DFT results

According to transition-state theory on ωB97M-V//r²SCAN+rVV10, tetrakis(dimethylamido)hafnium adsorbed on a full inhibitor layer of (dimethylamino)dimethyl(3,3,3-trifluoropropyl)silane (bound by SiMe2(C2H4CF3)(NMe2) + H* → SiC5H10F3* + C2H7N; 1.7 per nm²), less one molecule per cell, on non-crystalline HfO<sub>2</sub> with 6.7 surface OH groups per square nanometer (1.19 nm² cell) (remark: not checked against measurements; one patch of a glass that a learned potential made; with estimated vibrations) has an E<sub>a</sub>(molecular desorption, 250 °C) in the Arrhenius rate law of 1.30 eV, a 150 °C rate constant for desorption as the intact molecule, as log10(k/s⁻¹) of 3.6, a 250 °C rate constant for desorption as the intact molecule, as log10(k/s⁻¹) of 6.6 and a 350 °C rate constant for desorption as the intact molecule, as log10(k/s⁻¹) of 8.6.
At the transition-state theory on optB88-vdW//r²SCAN+rVV10 level, the reaction AlHMe2 → AlMe2* + H* (AlHMe2 = hydridodimethylaluminium) at a full inhibitor layer of aniline (bound by aniline → C6H6N* + ½ H2; 5.4 per nm²), less one molecule per cell, on clean (111) surface of copper (1.48 nm² cell, gas at 10 Pa) (remark: not checked against measurements; with estimated vibrations) shows a log10 of the reactive sticking probability at 250 °C of 0.0.